Compound & Space group & Method & Optical dielectric constant calculated with r2SCAN \\
\hline
Cd$_{7}$MgTe$_{8}$ & F-43m & r2SCAN meta-GGA & 7.08 \\